Computed values

We ran DFT-r2SCAN on a Zn atom (bonded to 4 O; 3.66 Å from the defect) at interstitial H (charge -1; as a hydroxyl; nearest metals Ga at 2.5 Å, Zn at 2.7 Å, In at 2.8 Å, In at 3.1 Å and In at 3.1 Å) in amorphous InGaZnO4 of low density (4.75 g/cm³) (remark: such values missed their lab check; a learned potential made the glass; metals trap two of the electrons, and in HSE06 such forms are almost never as stable as charge +1; includes a lasting rearrangement of the glass; the sign means little, as η is near 1) and found that its C_Q (e²qQ/h) of ⁶⁷Zn is 25.3 MHz and its quadrupolar asymmetry is 0.98.